Simulation summary

Task: estimate the PET-MAD-S 1.6 (machine-learned potential) result for the scandium tantalum carbide ScTaC2 in P63/mmc.
Answer: bulk modulus 203 GPa

Task: estimate the SevenNet-l3i5 (machine-learned potential) result for Bi2Ge3Se3Te3 in C2/m.
Answer: bulk modulus 43 GPa

Q: What does GGA-PBE give for lanthanum yttrium oxide (LaYO3) in P3m1?
A: The bulk modulus is 121 GPa.

Task: estimate the SevenNet-0 (machine-learned potential) result for YLuO3 in P3m1.
Answer: bulk modulus 152 GPa

Q: What does GGA-PBE give for Tl2SnF6 in P-3m1?
A: The bulk modulus is 24 GPa.

Q: What does MACE-MPA-0 (machine-learned potential) give for the niobium tantalum carbide NbTa2C3 in P-3m1?
A: The bulk modulus is 367 GPa.

Task: estimate the BLYP result for NaCdP in P63mc.
Answer: bulk modulus 26 GPa

Task: estimate the MACE-MPA-0 (machine-learned potential) result for the niobium nickel silicide NbNiSi in F-43m.
Answer: bulk modulus 176 GPa

Task: estimate the PET-MAD-S 1.6 (machine-learned potential) result for cubic perovskite PTO.
Answer: bulk modulus 176 GPa
In experiments on PbTiO3 (P4mm), the bulk modulus is 81.56 GPa.

Task: estimate the GGA-PBE result for AsBr2CsSn2 in P-6m2.
Answer: bulk modulus 26 GPa

Task: estimate the PBE+D3(BJ) result for wurtzite CdSe in P63mc.
Answer: bulk modulus 51 GPa
As measured, CdSe (P63mc) has a bulk modulus of 53 GPa.

Q: What does GGA-PBE give for PtIn2 in Fm-3m?
A: The bulk modulus is 88 GPa.

Q: What does PET-OMat-S (machine-learned potential) give for the gallium aluminum arsenide GaAl2As3 in I-4m2 (keeping the GaAl2P3 lattice)?
A: The bulk modulus is 108 GPa.

Task: estimate the r²SCAN result for marcasite iron ditelluride.
Answer: bulk modulus 98 GPa

Task: estimate the SevenNet-0 (machine-learned potential) result for the barium scandium tantalum oxide Ba2ScTaO6 in P4/mmm.
Answer: bulk modulus 140 GPa

Q: What does PBEsol+D3 give for Cd3Hg2S3Se2 in R3m?
A: The bulk modulus is 72 GPa.

Task: estimate the r²SCAN result for CsCl-type IrGa in Pm-3m (on the lattice of IrAl) (remark: doubtful: differences from other cells or methods may come from unequal k-meshes, smearings or other settings).
Answer: bulk modulus 291 GPa

Task: estimate the SevenNet-0 (machine-learned potential) result for ordered W0.75Mo0.25Ge0.25Si1.75 in I4mm.
Answer: bulk modulus 201 GPa

Task: estimate the PBE+D3(BJ) result for AgS in F-43m.
Answer: bulk modulus 67 GPa

Task: estimate the PET-MAD-S 1.6 (machine-learned potential) result for wurtzite cadmium telluride in P63mc.
Answer: bulk modulus 38 GPa
In the lab, CdTe (F-43m) shows a bulk modulus of 42.1 GPa.

Task: estimate the EAM (force field) result for Fe2Pd intermetallic in P-6m2.
Answer: bulk modulus 137 GPa

Q: What does PBE+D3(BJ) give for the gallium aluminum antimonide GaAl2Sb3 in I-4m2?
A: The bulk modulus is 53 GPa.

Task: estimate the MACE-MPA-0 (machine-learned potential) result for the gold zinc oxide Au2ZnO4 in I41/amd.
Answer: bulk modulus 61 GPa

Q: What does EAM (force field) give for MgAgCu intermetallic in Imma?
A: The bulk modulus is 82 GPa.

Q: What does LDA give for MnRh intermetallic in Pm-3m?
A: The bulk modulus is 230 GPa.

Task: estimate the MACE-MPA-0 (machine-learned potential) result for the hafnium niobium carbide HfNbC2 in Fd-3m.
Answer: bulk modulus 305 GPa

Q: What does GGA-PBEsol give for SrAl2TiO6 in P4/mmm?
A: The bulk modulus is 199 GPa.

Task: estimate the PET-OMAD-S (machine-learned potential) result for CP4Zr4 in I4/mmm (remark: doubtful: the cell is unstable against strain in DFT).
Answer: bulk modulus 90 GPa

Task: estimate the GGA-PBE result for indium(III) phosphide (InP).
Answer: bulk modulus 60 GPa
Experimentally, it has a bulk modulus of 71.1 GPa (zincblende, ultrasonic).

Task: estimate the PET-OMat-S (machine-learned potential) result for As3B2In5P4 in R3m.
Answer: bulk modulus 60 GPa

Q: What does GGA-PBE give for strontium zinc oxide (SrZnO2) in Pnma?
A: The bulk modulus is 90 GPa.

Q: What does GGA-PBE give for indium(III) nitride (InN)?
A: The bulk modulus is 121 GPa.
When it is measured, the bulk modulus is 139 GPa (wurtzite, X-ray).